DFT results

| Compound | Symmetry | Functional | net magnetization [μB per atom] |
|---|---|---|---|
| Ag4Au2Ga3Al3O12 | C2/m | HSE06 hybrid DFT | 0.00 |
| Ti-Mo compound Ti3Mo4 | No. 166 | r2SCAN meta-GGA | 0.00 |
| beryllium indium niobium oxide Be2InNb6O11 | No. 164 | r2SCAN meta-GGA | 0.00 |
| gallium tin oxide Ga2SnO4 | No. 40 | r2SCAN meta-GGA | 0.00 |